{"compound": "orthorhombic Ag2SnTe3", "space_group": "Cmc2_1", "method": "PBEsol", "polycrystalline shear modulus in the Voigt-Reuss-Hill approximation [GPa]": 12.76, "Young's modulus E in the Hill approximation [GPa]": 34.94, "Poisson's ratio (Voigt–Reuss–Hill average)": 0.369, "vL (polycrystal) [km s⁻¹]": 3.169, "polycrystalline shear wave velocity [km s⁻¹]": 1.444, "θD from elastic constants [K]": 151.9}
{"compound": "Pd4Ge4Se3S", "space_group": "P1", "method": "PET-OMat-S (machine-learned potential)", "polycrystalline shear modulus in the Voigt-Reuss-Hill approximation [GPa]": 42.67, "Young's modulus E in the Hill approximation [GPa]": 111.7, "max. Γ phonon freq. (computed cell) [1/cm]": 291.3, "enthalpy of mixing ΔH_mix from the Pca21 end members PdGeS and PdGeSe [meV/atom]": 5.837, "Poisson's ratio (Voigt–Reuss–Hill average)": 0.309, "vL (polycrystal) [km s⁻¹]": 4.611}
{"compound": "trigonal CrMoCN", "space_group": "P3m1", "method": "MACE-MPA-0 (machine-learned potential)", "polycrystalline shear modulus in the Voigt-Reuss-Hill approximation [GPa]": 158.2, "Young's modulus E in the Hill approximation [GPa]": 415.3, "elastic modulus C11 [GPa]": 551.9, "elastic modulus C12 [GPa]": 231.6, "elastic modulus C13 [GPa]": 266.8, "elastic modulus C33 [GPa]": 720.6}
{"compound": "Hf3RhPd2Al3", "space_group": "P-62m", "method": "PET-OMAD-S (machine-learned potential)", "polycrystalline shear modulus in the Voigt-Reuss-Hill approximation [GPa]": 49.65, "Young's modulus E in the Hill approximation [GPa]": 133.5, "elastic modulus C11 [GPa]": 213.8, "elastic modulus C12 [GPa]": 98.68, "elastic modulus C13 [GPa]": 130.5, "elastic modulus C33 [GPa]": 151.8}
{"compound": "rhombohedral LiSc2BiO6", "space_group": "R3", "method": "PBEsol", "polycrystalline shear modulus in the Voigt-Reuss-Hill approximation [GPa]": 56.28, "Young's modulus E in the Hill approximation [GPa]": 144.7, "elastic modulus C11 [GPa]": 206.4, "elastic modulus C12 [GPa]": 93.76, "elastic modulus C13 [GPa]": 63.18}
{"compound": "wolframite-type gallium tantalate", "method": "SevenNet-0+D3(BJ) (machine-learned potential)", "polycrystalline shear modulus in the Voigt-Reuss-Hill approximation [GPa]": 79.32, "Young's modulus E in the Hill approximation [GPa]": 209.4, "Poisson's ratio (Voigt–Reuss–Hill average)": 0.320}
{"compound": "rhombohedral Ga4Al3P3As4", "space_group": "R3m", "method": "PBEsol", "polycrystalline shear modulus in the Voigt-Reuss-Hill approximation [GPa]": 44.81, "Young's modulus E in the Hill approximation [GPa]": 112.5, "elastic modulus C11 [GPa]": 144.5, "elastic modulus C12 [GPa]": 46.89}
{"compound": "tetragonal Sc2Zn2Al", "space_group": "P4/mbm", "method": "PET-OMAD-S (machine-learned potential)", "polycrystalline shear modulus in the Voigt-Reuss-Hill approximation [GPa]": 46.28, "Young's modulus E in the Hill approximation [GPa]": 116.4, "elastic modulus C11 [GPa]": 138.6, "elastic modulus C12 [GPa]": 36.15, "elastic modulus C13 [GPa]": 65.89, "elastic modulus C33 [GPa]": 105.4}